DFT results

Experimentally, unstrained HfO2 (phase not stated) has a band gap of 5.68 eV. Within HSE06@PBE, HfO2 (P42/nmc) (+1% biaxial strain in the (001) plane) is found to have a theoretical VBM–CBM gap of 6.38 eV.